Computed values

formula  method  net Bader charge of the adsorbate [e]  change in work function due to adsorption of one adsorbate per 1.02 nm² [eV]  highest adsorbate normal-mode frequency (harmonic approximation) [cm-1]
CH3C(CH)CH3 adsorbed on Ru(0001)  rev-vdW-DF2  -0.42  -0.68  2993